Simulation summary

Compound & Space group & Case & Method & Remark & Total spin magnetic moment of the cell [μB] & Largest atomic spin magnetic moment [μB] \\
\hline
selenium (Se) & P3121 & neutral v_{Se}, 27-atom supercell & r2SCAN+D4 & doubtful: the moment doesn't fit the electron count, so bands are partly filled on this k-mesh & 0.666 & 0.118 \\